With r²SCAN+rVV10, we obtain for tetragonal FePd (001) on a fcc Pd (100) substrate, lattice match 3 a work of separation (WoS) of 4.78 J m⁻², a shortest nearest-neighbor distance across the interface of 2.38 Å and a CPD of -0.759 eV. Calculations on Au (001) bonded to TeO2 (100) with r²SCAN+rVV10 (remark: this method failed a lab check: a work of adhesion's change between two substrates) yield an interfacial cleavage energy of 0.440 J m⁻², a work of adhesion (lesser of the work of separation and twice the metal surface energy) of 0.441 J m⁻² and a contact angle (CA) of 133 deg.